{"formula": "Hf3GeN", "sg": "Cmcm", "xc": "r²SCAN", "density [g/cm3]": 12.82, "energy relative to the most stable decomposition products [meV per atom]": -19, "atomisation energy per atom [eV per atom]": 6.77, "density of states at the Fermi level [per eV per atom]": 0.40}